First-principles data

HgMn3S2Te2 in Cm, keeping the HgZn3S2Te2 lattice; HSE06 hybrid DFT; net magnetic moment μ 1.87 Bohr magnetons per atom
CoPd3 in P6_3/mmc; DFT (PBEsol); net magnetic moment μ 0.78 Bohr magnetons per atom [experiment: CoPd3 (phase not stated): saturation moment per atom = 0.84 μB]
V4FeSe4 in I4/m, keeping the V4FeS4 lattice; r2SCAN meta-GGA; net magnetic moment μ 0.21 Bohr magnetons per atom
La2Mn3ZnSi4 in P-4m2, spins ferromagnetic; r2SCAN meta-GGA; net magnetic moment μ 1.06 Bohr magnetons per atom
Ba3MnSb2O6 in P-3m1, at a pressure of 9 GPa; r2SCAN meta-GGA; net magnetic moment μ 0.37 Bohr magnetons per atom
Mg2Co2Sn in P4/mbm; r2SCAN meta-GGA; net magnetic moment μ 0.49 Bohr magnetons per atom
FeSi-type CrGe, tetrahedral spin order; HSE06 hybrid DFT; net magnetic moment μ 0.00 Bohr magnetons per atom
Cr2NbTe6 in P-31m; HSE06 hybrid DFT (remark: not the ground state); net magnetic moment μ 0.66 Bohr magnetons per atom